First-principles data

| Compound | Symmetry | System | Method | Remark | Result |
|---|---|---|---|---|---|
| PtAuSn8 | C222, No. 21 | - | SevenNet-0 (machine-learned potential) | without LO-TO splitting | highest zone-center phonon frequency 134 cm-1 |
| RhPt2Pd2Au3 | P2/m, No. 10 | - | TPSS | doubtful | largest spin moment on one atom 0.837 μB |
| Te8S | C2, No. 5 | - | PBEsol | - | calculated band gap 0.16 eV |
| wurtzite MgTe | - | input geometry: Cmc2_1, No. 36 | PBE | - | lowest optical phonon at the zone centre (negative if imaginary) 39.29 cm⁻¹; mean electronic relative permittivity 5.481 |
| RbCaI3 | Pnma | - | PBE | - | volume 44.2 Å³/atom |
| Ni3Si | Pm-3m, No. 221 | - | PBE | - | lowest optical phonon at the zone centre (negative if imaginary) 194.4 cm⁻¹ |
| NbTi3Si4 | Pmmm, No. 47 | +1.5% (001) biaxial strain | LAK | - | calculated band gap 0.00 eV |
| ZrSnSe4 | - | isolated sheet, -0.8% in-plane biaxial strain | PET-MAD-S 1.6 (machine-learned potential) | - | energy relative to the unstrained cell 1.312 meV/atom; mean in-plane stress, positive in tension -0.626 N/m |